DFT results

Within HISS, a Ge dangling bond (backed by two Si and one Ge) near the interface of SiO2 on relaxed Si0.25Ge0.75(001) (0.9 Å into the Si0.25Ge0.75 from interface 1, total charge 0, reaction: Ge-H → bare Ge + H in a nearby bond) (remark: one path at one site in one model; the same calculation in HSE06 missed its lab check) is found to have a forward energy barrier of 2.48 eV.
The reaction MoOF4 → MoOF3* + F* on hydroxylated m-ZrO2(-111), bridging OH coverage 4.5 nm⁻² (in-plane cell area 1.33 nm²) was studied in r2SCAN+rVV10, where its d_TS(Mo–O) of the bond formed in the reaction equals 1.89 Å, its d_TS(F–Zr) of the bond formed in the reaction equals 1.95 Å, its Mo–F separation at the saddle point for the bond that breaks equals 3.17 Å and its lower bound on ν_imag of the transition state equals 24 cm^-1.
The point defect P_{O} in beta-gallium sesquioxide (C2/m, no. 12) (3-coordinated O site shared by two Ga tetrahedra, net charge +1, phosphorus shifted off the lattice site, phonon–carrier scattering omitted, N_defect = 1×10^20 cm^-3) was studied in r2SCAN + T-matrix and Boltzmann transport (remark: this method missed its lab check on dopants that give free carriers; the defect's scattering is probably a little low; the longest shear waves are probably too slow), where its average inverse relaxation time for phonon-defect scattering at 1 THz (force-constant change ΔK only) equals 0.30 ns⁻¹.
Within r2SCAN+rVV10//rev-vdW-DF2, CH3CCH2 adspecies on the Al termination of CuAl2(001) (theta phase) (remark: the same calculation in rev-vdW-DF2 missed its lab check) is found to have a formation energy with CH4(g) and H2(g) as reference states of 2.23 eV.
an isolated pair of neutral Rb and Sr atoms (lowest electronic state found, head-on collision, by centre-of-mass energy) was studied in scalar-relativistic MP2 (remark: not checked against measurements), where its distance of closest approach at 1000 eV equals 0.633 Å and its distance of closest approach at 3000 eV equals 0.4516 Å.
Within scalar-relativistic r2SCAN, a free pair of neutral manganese and iodine atoms (lowest-lying state found, measured from the free-atom dissociation limit) (remark: not checked against measurements) is found to have a potential energy of interaction with the atoms 2.2 Å apart of -2.120 eV.
An In atom (bonded to 5 O; 3.16 Å from the defect) at interstitial H (charge +1; as a hydroxyl; nearest metals Zn at 2.4 Å, In at 2.5 Å, Zn at 2.6 Å, In at 2.7 Å and Zn at 2.7 Å) in amorphous In-Zn-O with In:Zn = 1:1 was studied in HSE06 on r2SCAN geometries (remark: such values missed their lab check, which had only other elements; a learned potential made the glass; includes a lasting rearrangement of the glass), where its ¹¹⁵In NMR quadrupolar coupling parameter C_Q equals -331 MHz.
Hf on Ti's site in tetragonal SrTiO3 (I4/mcm) (charge 0, atom: Sr with 12 O at 2.63 to 2.95 Å, 3.4 Å from the defect) was studied in r2SCAN, where its Sr Bader charge q (ground state) equals 1.62 e and its Δq_Bader(Sr) relative to the pristine bulk equals -0.01 e.
Within DD-r2SCAN, the (V_{C}–Si_{C}) defect complex in cubic diamond (carbon) (charge-state-specific ground-state geometry) is found to have a relaxation volume (charge state -2, electron reservoir at the VBM) of 3.1 Å³, a relaxation volume at charge -2, Fermi level at the bottom of the conduction band of 1.4 Å³, a strain derivative of the defect formation energy, dE_f/dε, for biaxial tension in the (001) plane, q = -2, E_F at the VBM of -163 meV/%, a strain derivative of the defect formation energy for uniaxial stress along [110] (tensile strain positive), charge state -2, E_F at the VBM, minimum over defect orientations of -253 meV/% and an upper limit over orientations of the formation energy vs. tensile strain slope, uniaxial stress along [110], charge -2, Fermi energy at the valence band edge of 91 meV/%.
Within r2SCAN ΔSCF, an In atom (with a share of the trapped electrons; neighbours O at 2.10, 2.12, 2.21, 2.30 and 2.40 Å; nearest metal In at 2.80 Å; 2.69 Å from the defect) at interstitial H (charge -1; as a hydroxyl; nearest metals In at 2.7 Å, In at 2.7 Å, In at 2.7 Å, In at 2.8 Å and In at 2.9 Å) in amorphous In-Ga-O with In:Ga = 3:1 (remark: not checked against measurements; a learned potential made the glass; it may ionize in a larger cell; metals trap two of the electrons, and in HSE06 such forms are almost never as stable as charge +1; without the cell's charged background, about 0.2 eV higher per unit of positive charge) is found to have a XPS chemical shift ΔE_b of the In 3d level relative to its mean in the defect-free film of -0.81 eV.
O-site vacancy in 2:1 In:Ga amorphous oxide (cation atomic ratio) (180-atom supercell, sample 3, E_F at the CBM, referenced to ½O2) was studied in DD-PBE0 (remark: a learned potential made the glass; not checked against measurements), where its formation energy of the most stable site plus percolation barrier for migration, charge +2 equals 3.15 eV.
Within scalar-relativistic r2SCAN, a free pair of neutral rubidium and hafnium atoms (energy: CM frame, scattering: classical, potential: repulsive part, state: lowest found) (remark: not checked against measurements) is found to have a MTCS at 100 eV of 5.15 Å², a MTCS at 300 eV of 3.22 Å², a MTCS at 1000 eV of 1.79 Å² and a MTCS at 3000 eV of 0.995 Å².